Simulation summary

According to r2SCAN+U, tetragonal Cs<sub>2</sub>CuAuO<sub>2</sub> (P4<sub>2</sub>/mnm, #136) has a heat of formation of -1.07 eV/atom.
At the r2SCANh level, SrMg2Si2 (I4/mmm) shows a heat of formation of -0.38 eV/atom.